GeRu3 [Fm-3m, No. 225] was studied in MACE-MPA-0 (machine-learned potential), where its volume equals 14 Å³ per atom.